Simulation summary

crystal, symmetry, case, functional, N↑ − N↓ summed over all C atoms [electrons], N↑ − N↓ summed over all O atoms [electrons], N↑ − N↓ summed over all Si atoms [electrons]
3C-SiC, F-43m, "C–O defect pair (C_{Si}–O_{C}), 3C polytype, charge +1, spin 1/2, about C3v symmetry", DD-PBE0 on HSE06 geometries, 0.55, 0.01, 0.43